Computed values

According to harmonic transition-state theory on optB88-vdW//rev-vdW-DF2, the dissociation of adsorbed Al(CH3CH(CH2)CH3)2(Cp) into adsorbed Al(CH3CH(CH2)CH3)2 and adsorbed Cp on Al/Ir-terminated IrAl(110) (remark: the same calculation in rev-vdW-DF2 missed its lab check on barriers) has a log10 of the forward rate coefficient in s⁻¹ at 200 °C of 12.3, a log10 of the forward rate coefficient in s⁻¹ at 300 °C of 12.5, a log10 of the forward rate coefficient in s⁻¹ at 400 °C of 12.7, a log10 of the reverse reaction rate per site in s⁻¹ at unit coverages and 300 °C of 9.0 and a log10 of the reaction probability per incident gas molecule at 300 °C of 0.0.